{"compound": "Mo (bcc)–RhSi (B20) heterojunction with (110)/(001) interface planes", "system": "stack given from the bottom upwards, 6:2 matched surface cells, coherency strain up to 2.5%, azimuthal misorientation 13° between successive crystals' close-packed rows", "method": "PBEsol + Landauer transport", "remark": "the same calculation in r2SCAN missed its lab check on sharp joins of pure metals; an idealized interface; sensitive to the cell, as the crystal has few channels", "area-specific resistance [fΩ m²]": 16.1, "mean electron reflection probability for incidence from the lower Mo [%]": 96.1, "⟨R⟩ from the top RhSi side [%]": 52.5, "Landauer conductance per unit area [×10¹⁵ S/m²]": 0.04618}
{"compound": "reaction Mo(CO)3(PF3)(g) + e⁻ → Mo(CO)2(PF3)⁺(g) + CO(g) + 2e⁻", "method": "B2GP-PLYP-D3(BJ)//ωB97X-D3(BJ)", "remark": "not checked against measurements", "thermochemical onset at 0 K [eV]": 9.90}
{"compound": "CCH2CH2CHCHCH2CH2CH ring adsorbed on Ir(211)", "method": "rev-vdW-DF2", "q_Bader(ads) [e]": -0.17, "ΔΦ_ads at an area of 1.09 nm² per adsorbate [eV]": -1.28, "highest harmonic vibrational frequency of the adsorbate [cm^-1]": 3003}
{"compound": "non-crystalline In–Ga–Zn oxide with [In]:[Ga]:[Zn] = 2:1:1", "system": "O atom (bonded to 2 In, 1 Ga and 1 Zn; 3.58 Å from the defect) at interstitial H (charge +1; as a hydroxyl; nearest metals In at 2.6 Å, In at 2.8 Å, In at 2.8 Å, In at 3.0 Å and Ga at 3.1 Å)", "method": "LAK on r2SCAN geometries", "remark": "such values missed their lab check; a learned potential made the glass", "¹⁷O quadrupole coupling C_Q (eQV_zz/h) [MHz]": 4.59}
{"compound": "dissociation of adsorbed CHCHCHC into adsorbed CHCHCC and H on the Al/Ir-terminated IrAl(110) surface", "method": "harmonic transition-state theory on r2SCAN+rVV10//rev-vdW-DF2", "remark": "the same calculation in rev-vdW-DF2 missed its lab check on barriers", "200 °C forward rate constant, log10(k/s⁻¹)": 1.3, "300 °C forward rate constant, log10(k/s⁻¹)": 3.3, "400 °C forward rate constant, log10(k/s⁻¹)": 4.8, "log10 of the reverse rate constant in s⁻¹ at 300 °C, per site at unit coverages": 0.2}
{"compound": "bare W(110)", "system": "tetrakis(dimethylamido)hafnium adsorbed on a full inhibitor layer of 2,2,6,6-tetramethyl-3,5-heptanedione (enol) (bound by Hthd → C11H19O2* + ½ H2; 1.3 per nm²), less one molecule per cell,, 1.48 nm² cell, gas at 10 Pa", "method": "transition-state theory on rev-vdW-DF2//r2SCAN+rVV10", "remark": "not checked against measurements; with estimated vibrations", "log10 of the fractional coverage of physisorbed or chemisorbed intact molecules in equilibrium with the gas at 250 °C, not counting reactions": 0.0}
{"compound": "SiH2N(C(CH3)(NCH(CH3)2))(CH(CH3)2)* → iPr-amd* + SiH2* on the Co/Si-terminated CoSi2(110) surface", "system": "iPr-amd: N,N'-diisopropylacetamidinate", "method": "harmonic transition-state theory on RPBE//rev-vdW-DF2", "remark": "the barrier may be too low, as DFT didn't follow the whole path", "200 °C forward rate constant, log10(k/s⁻¹)": 7.9, "300 °C forward rate constant, log10(k/s⁻¹)": 8.8, "400 °C forward rate constant, log10(k/s⁻¹)": 9.5, "log10 of the reverse rate constant in s⁻¹ at 300 °C, per site at unit coverages": 3.8}
{"compound": "dissociation of adsorbed CH3CCH into CH2CCH* and H* on Al-terminated RuAl(100)", "method": "RPBE//rev-vdW-DF2", "transition-state energy relative to the gas-phase reactant [eV]": 0.62}
{"compound": "c-In2O3", "system": "In-site Zn, In(C2) site, q = -1, without phonon-carrier scattering, n_def = 1e20 cm⁻³", "method": "PBEsol (partly with r2SCAN force constants) + T-matrix and Boltzmann transport", "remark": "the same calculation in r2SCAN missed its lab check on dopants that give free carriers; the defect's scattering is probably a little low", "avg. phonon-defect scattering rate (ΔIFC only, f = 0.5 THz) [ns⁻¹]": 0.015, "avg. phonon-defect scattering rate (ΔIFC only, f = 1 THz) [ns⁻¹]": 0.23, "avg. phonon-defect scattering rate (ΔIFC only, f = 1.5 THz) [ns⁻¹]": 1.2, "avg. phonon-defect scattering rate (ΔIFC only, f = 2 THz) [ns⁻¹]": 4.8, "avg. phonon-defect scattering rate (ΔIFC only, f = 3 THz) [ns⁻¹]": 40, "avg. phonon-defect scattering rate (ΔIFC only, f = 4 THz) [ns⁻¹]": 52}
{"compound": "formation of the HOCO⁺/CF3⁻ ion pair in electron collisions with free CF3COOH molecules", "system": "parent molecule: trifluoroacetic acid", "method": "PBE0-D3(BJ)//ωB97X-D3(BJ)", "remark": "not checked against measurements", "thermochemical onset at 0 K [eV]": 10.30}
{"compound": "ZnGaInO4", "space_group": "P2/m", "system": "complex formed by a Ga antisite on the Zn site and an O monovacancy, cation-ordered structure, O site coordinated by 2 Ga + 2 Zn, average distance 1.99 Å, total magnetic moment 1 μB for q = +2 and 0 μB for q = +1, metastable configuration for q = +2", "method": "HISS", "remark": "one charge is never the lowest (negative U); the pair isn't bound at some charges; such values missed their lab check", "spectral width of the emission at T = 0 K (h⁺ capture, initial q = +1) [eV]": 0.48}
{"compound": "adsorbed nickel cluster of 6 atoms on clean MgO(100)", "system": "most stable of the structures adsorbed flat", "method": "r2SCAN+rVV10", "remark": "the flat form isn't level", "minimum Ni–Ni distance within the cluster [Å]": 2.22, "shortest bond length to surface O [Å]": 1.94, "total Bader charge of the cluster [e]": -0.46, "Σm_Hirshfeld over the cluster atoms (spin only) [μ_B]": 6.1, "cluster–support adhesion energy, E_adh (gas-phase cluster fixed in the adsorbed geometry as reference, positive for binding) [eV]": 4.77}
{"compound": "free-standing (111) slab of polar orthorhombic (Pca21) Hf0.5Zr0.5O2 with 3 cation layers", "system": "polar axis c, Hf and Zr in alternate planes, in-plane lattice relaxed, with areas as cut, bare", "method": "HSE06 on r2SCAN+rVV10 geometries", "remark": "this method missed its lab check; the k-mesh can miss a band edge", "ionisation potential from the bulk valence band maximum at the positively polarised face [eV]": 7.34, "ionisation energy I from bulk Ev at the surface with negative bound charge [eV]": 8.62}
{"compound": "F in place of one Sc atom 2.6 Å below the Sc-terminated ScSi(010) surface", "system": "axes c < a < b, F relaxes off the site", "method": "rev-vdW-DF2", "remark": "this method missed its lab check on pure metals", "F-for-Sc substitutional energy with μ(F) = E(HF, gas) − ½E(H2, gas) and μ(Sc) = E(solid Sc) per atom [eV]": 2.30, "impurity segregation energy, E(this site) − E(same site type 4.8 Å deep) [eV]": -0.07}
{"compound": "Al3GaP4", "space_group": "P-43m", "system": "Al-site Mo, atomically ordered alloy, each species in equilibrium with its pure elemental phase", "method": "r2SCAN with HSE06 band edges", "remark": "not checked against measurements", "defect formation energy with EF halfway between the VBM and CBM [eV]": 2.79, "thermodynamically stable charge state at EF = E_VBM + Eg/2 [e]": 1}
{"compound": "interstitial O at the (113) twin boundary in C54 TiSi2", "system": "1.4 solute atoms per nm², with a the shortest axis and c the longest", "method": "r2SCAN meta-GGA", "remark": "not checked against measurements", "lowest segregation energy relative to the same kind of site in bulk TiSi2 (negative if bound) [eV]": -2.10}